{"compound": "amorphous In-Zn oxide (In:Zn = 1:3)", "system": "O atom (bonded to 1 In and 3 Zn; to 1 In and 2 Zn without the defect; 3.93 Å from the defect) at interstitial H (charge +1; as a hydroxyl; nearest metals Zn at 2.2 Å, Zn at 2.3 Å, Zn at 2.5 Å, Zn at 2.7 Å and Zn at 2.7 Å)", "method": "DFT (r2SCAN)", "remark": "not checked against measurements; a learned potential made the glass; without the cell's charged background, about 0.2 eV higher per unit of positive charge; with the core hole its sign may differ", "ΔEB(O 1s, initial state) with respect to the pristine-film O average [eV]": -0.43, "initial-state oxygen 1s core-electron binding energy minus that of the same atom without the defect [eV]": 0.17}
{"compound": "amorphous In-Ga oxide (In:Ga = 2:1)", "system": "O atom (of a hydroxyl; neighbours In at 2.15 Å (which has 5 O), In at 2.18 Å (7 O), In at 2.32 Å (5 O); H at 1.006 Å; 1.01 Å from the defect) at interstitial H (charge -1; as a hydroxyl; nearest metals Ga at 2.4 Å, In at 2.5 Å, In at 2.7 Å, In at 2.7 Å and In at 2.8 Å)", "method": "DFT (r2SCAN)", "remark": "not checked against measurements; a learned potential made the glass; metals trap two of the electrons, and in HSE06 such forms are almost never as stable as charge +1; without the cell's charged background, about 0.2 eV higher per unit of positive charge; with the core hole its sign may differ", "ΔEB(O 1s, initial state) with respect to the pristine-film O average [eV]": 0.36, "initial-state oxygen 1s core-electron binding energy minus that of the same atom without the defect [eV]": 0.59}
{"compound": "a-InGaZnO (In:Ga:Zn = 1:1:2)", "system": "O atom (bonded to 2 In and 2 Zn; 3.09 Å from the defect) at an O vacancy holding one H (charge -1; as H on metal; the missing O was bonded to 1 In and 3 Zn; nearest metals Zn at 1.7 Å, In at 1.8 Å, Zn at 2.2 Å, Zn at 2.5 Å and Zn at 3.5 Å)", "method": "DFT (r2SCAN)", "remark": "not checked against measurements; a learned potential made the glass; it may ionize in a larger cell; metals trap two of the electrons, and in HSE06 such forms are almost never as stable as charge +1; without the cell's charged background, about 0.2 eV higher per unit of positive charge; with the core hole its sign may differ", "ΔEB(O 1s, initial state) with respect to the pristine-film O average [eV]": -0.25, "initial-state oxygen 1s core-electron binding energy minus that of the same atom without the defect [eV]": -0.09}
{"compound": "amorphous oxide of In and Ga in the atomic ratio 1:5", "system": "O atom (bonded to 1 In and 2 Ga; 3.29 Å from the defect) at an O vacancy (charge 0; the missing O was bonded to 3 Ga; nearest metals Ga at 1.5 Å, Ga at 1.6 Å, Ga at 2.1 Å, Ga at 3.3 Å and Ga at 3.4 Å)", "method": "DFT (r2SCAN)", "remark": "not checked against measurements; a learned potential made the glass; with the core hole its sign may differ", "ΔEB(O 1s, initial state) with respect to the pristine-film O average [eV]": 0.28, "initial-state oxygen 1s core-electron binding energy minus that of the same atom without the defect [eV]": 0.10}
{"compound": "amorphous oxide of In and Ga in the atomic ratio 1:2", "system": "O atom (neighbours Ga at 1.86 Å (which has 4 O), Ga at 1.88 Å (4 O), In at 2.10 Å (6 O); 2.23 Å from the defect) at an O vacancy (charge 0; the missing O was bonded to 3 In and 1 Ga; nearest metals In at 1.7 Å, Ga at 2.1 Å, In at 2.3 Å, In at 2.4 Å and Ga at 3.0 Å)", "method": "DFT (r2SCAN)", "remark": "not checked against measurements; a learned potential made the glass; with the core hole its sign may differ", "ΔEB(O 1s, initial state) with respect to the pristine-film O average [eV]": 0.57, "initial-state oxygen 1s core-electron binding energy minus that of the same atom without the defect [eV]": 0.68}
{"compound": "amorphous In-Zn oxide (In:Zn = 5:1)", "system": "O atom (bonded to 3 In and 1 Zn; 2.70 Å from the defect) at an O vacancy holding two H (charge +2; as one H on metal and a hydroxyl; the missing O was bonded to 3 In; nearest metals In at 2.0 Å, In at 2.3 Å, In at 2.7 Å, Zn at 2.8 Å and In at 3.5 Å)", "method": "DFT (r2SCAN)", "remark": "not checked against measurements; a learned potential made the glass; without the cell's charged background, about 0.2 eV higher per unit of positive charge; with the core hole its sign may differ", "ΔEB(O 1s, initial state) with respect to the pristine-film O average [eV]": 0.45, "initial-state oxygen 1s core-electron binding energy minus that of the same atom without the defect [eV]": 0.42}
{"compound": "a-InGaZnO (In:Ga:Zn = 2:3:1)", "system": "O atom (bonded to 3 Ga; 2.61 Å from the defect) at an O vacancy with one H 2.0 Å away (charge -1; as H on metal; the missing O was bonded to 1 In and 2 Ga; the metals nearest to the vacant site are In at 1.5 Å, Ga at 2.0 Å, Ga at 2.6 Å, Zn at 3.3 Å and Ga at 3.4 Å)", "method": "DFT (r2SCAN)", "remark": "not checked against measurements; a learned potential made the glass; it may ionize in a larger cell; metals trap two of the electrons, and in HSE06 such forms are almost never as stable as charge +1; without the cell's charged background, about 0.2 eV higher per unit of positive charge; with the core hole its sign may differ", "ΔEB(O 1s, initial state) with respect to the pristine-film O average [eV]": -0.63, "initial-state oxygen 1s core-electron binding energy minus that of the same atom without the defect [eV]": 0.09}
{"compound": "amorphous oxide of Ga and Zn in the atomic ratio 5:1", "system": "O atom (bonded to 3 Ga; 2.96 Å from the defect) at an O vacancy holding one H (charge -1; as H on metal; the missing O was bonded to 3 Ga; nearest metals Ga at 1.8 Å, Ga at 1.8 Å, Ga at 1.9 Å, Zn at 3.6 Å and Ga at 3.6 Å)", "method": "DFT (r2SCAN)", "remark": "not checked against measurements; a learned potential made the glass; metals trap two of the electrons; without the cell's charged background, about 0.2 eV higher per unit of positive charge; with the core hole its sign may differ", "ΔEB(O 1s, initial state) with respect to the pristine-film O average [eV]": -0.17, "initial-state oxygen 1s core-electron binding energy minus that of the same atom without the defect [eV]": -0.58}